Relaxed structures from a DFT study of the aqueous cleavage of the In-O bond of InF2(H2O)-OIn(OH)2(H2O) (a cluster model of In2O3) by HF2⁻; 3 further explicit waters

They can include metastable forms and fragments. Learned potentials proposed many of the starting structures.

An intermediate (4 F, 13 H, 2 In and 8 O atoms, charge -1, singlet), relaxed in B3LYP-D4 in a continuum of water:
27
pbc="F F F"
O 1.742 1.423 0.971
In -0.439 0.764 1.053
O -0.923 1.341 -0.945
O -1.113 2.382 2.162
O 0.378 -1.115 0.463
In 1.546 -1.558 -1.317
O 0.897 0.327 -2.395
F 2.721 -1.911 -2.998
F -0.204 -2.428 -2.132
F 3.026 -0.305 -0.411
F 2.232 -3.313 -0.42
O 0.015 -0.088 3.185
O -2.399 -0.471 1.157
O -2.355 -0.928 -1.507
H 1.639 0.943 -2.498
H -1.933 -0.035 -1.491
H 1.861 2.297 0.566
H -1.495 3.037 1.56
H 0.181 0.824 -1.849
H 0.329 0.586 3.81
H -0.256 -1.83 0.621
H 2.292 0.78 0.422
H -1.137 2.281 -1.033
H -3.177 0.065 1.384
H -2.536 -0.768 0.212
H 0.712 -0.765 3.161
H -1.605 -1.533 -1.731

An intermediate (4 F, 13 H, 2 In and 8 O atoms, charge -1, singlet), relaxed in B3LYP-D4 in a continuum of water:
27
pbc="F F F"
O 2.489 0.807 -1.055
In 1.322 1.199 0.659
O 0.276 2.774 -0.233
O 2.606 1.13 2.265
O 0.17 -0.696 0.138
In -1.947 -0.446 -0.933
O -1.332 1.522 -1.748
F -2.428 0.583 0.833
F -3.816 -0.28 -1.794
F -1.007 -1.299 -2.592
F -2.385 -2.288 -0.031
O 1.579 -1.579 -1.859
O -0.365 1.222 2.234
O -0.688 -2.343 1.976
H -0.688 2.069 -1.146
H -0.247 3.253 0.428
H 3.424 0.752 -0.805
H 3.509 0.99 1.939
H -0.895 1.437 -2.611
H 0.753 -1.444 -2.375
H -0.002 -1.304 0.927
H 1.995 -0.677 -1.745
H -1.415 -2.507 1.323
H -1.212 0.971 1.761
H -0.231 0.547 2.919
H 0.742 -1.21 -0.522
H -0.207 -3.182 2.048

An intermediate (4 F, 13 H, 2 In and 8 O atoms, charge -1, singlet), relaxed in B3LYP-D4 in a continuum of water:
27
pbc="F F F"
O 0.804 2.231 0.977
In -1.205 1.105 0.805
O -0.817 1.343 -1.35
O -1.237 0.565 2.813
O 0.28 -0.766 0.705
In 0.719 -2.129 -1.263
O 0.654 -0.35 -2.41
F 1.036 -3.459 -2.827
F -1.407 -2.181 -1.347
F 2.778 -1.719 -0.864
F 0.714 -3.605 0.19
O -2.462 2.769 0.849
O -2.653 -0.5 0.109
O 2.718 0.231 0.84
H 1.55 0.009 -2.5
H -1.642 1.336 -1.86
H -2.549 3.134 -0.044
H -1.781 1.205 3.297
H -0.177 0.624 -1.805
H 2.92 -0.476 0.164
H 0.007 -1.388 1.402
H 0.895 2.917 0.296
H 1.187 -0.439 0.971
H -2.185 -1.191 -0.46
H -3.047 -0.985 0.852
H 1.588 1.641 0.869
H 3.311 0.077 1.591

The products' complex (4 F, 13 H, 2 In and 8 O atoms, charge -1, singlet), relaxed in B3LYP-D4 in a continuum of water:
27
pbc="F F F"
O -3.534 -0.302 -0.382
In -1.479 -0.38 -0.719
O 0.48 -0.603 -1.482
O -1.961 0.542 -2.865
O -0.968 -1.355 1.108
In 2.439 0.719 1.819
O 0.456 0.081 2.587
F 2.417 2.285 3.188
F 3.379 -0.625 3.098
F -1.077 1.615 -0.043
F 4.218 1.316 0.919
O 2.186 -0.917 0.336
O -1.846 -2.428 -1.859
O 1.381 2.065 0.337
H -3.996 -0.07 -1.201
H 0.727 0.172 -2.008
H -2.457 1.376 -2.812
H -1.152 0.76 -3.358
H -0.09 0.841 2.844
H -0.15 -0.518 1.963
H 1.472 3.002 0.57
H 1.486 -0.763 -0.431
H -2.528 -2.975 -1.435
H -1.05 -2.984 -1.88
H -1.768 -1.603 1.595
H 0.392 1.899 0.206
H 3.023 -1.148 -0.096

The reactants' complex (4 F, 13 H, 2 In and 8 O atoms, charge -1, singlet), relaxed in B3LYP-D4 in a continuum of water:
27
pbc="F F F"
O -0.322 0.547 -2.063
In 1.454 0.398 -0.99
O 3.444 0.467 -1.476
O 1.534 -1.806 -1.439
O 0.792 0.091 1.003
In -1.239 -0.399 1.584
O -0.564 -2.557 1.826
F -0.748 0.025 3.554
F -3.166 -0.952 2.104
F -0.363 -3.231 -0.603
F -1.086 2.931 -0.809
O 1.394 2.659 -0.532
O -1.927 1.68 1.168
O -1.723 -0.99 -0.515
H -0.697 1.422 -1.831
H 3.774 1.369 -1.343
H 2.367 -2.219 -1.166
H 0.784 -2.401 -1.093
H -0.419 -2.937 0.899
H 0.293 -2.612 2.279
H 1.171 0.749 1.607
H 0.411 2.899 -0.634
H 1.877 3.191 -1.185
H -1.588 2.181 0.336
H -2.894 1.763 1.164
H -1.235 -0.381 -1.172
H -1.326 -1.889 -0.672
